transition-state theory on optB88-vdW//r²SCAN+rVV10 run on bare W(110) surface, reaction Mo(cht)(CO)3 → Mo(cht)(CO)2* + CO* (Mo(cht)(CO)3 = tricarbonyl(cycloheptatriene)molybdenum) at a full inhibitor layer of acetic acid (bound by AcOH → C2H3O2* + ½ H2; 7.4 per nm²), less one molecule per cell,, 1.48 nm² cell, gas at 10 Pa (remark: not checked against measurements; a lower path may exist; an unconfirmed saddle; with estimated vibrations) finished: base-10 logarithm of the per-site net rate in s⁻¹ at 150 °C, assuming no competing reactions = -18.9, base-10 logarithm of the per-site net rate in s⁻¹ at 250 °C, assuming no competing reactions = -16.1, base-10 logarithm of the per-site net rate in s⁻¹ at 350 °C, assuming no competing reactions = -14.2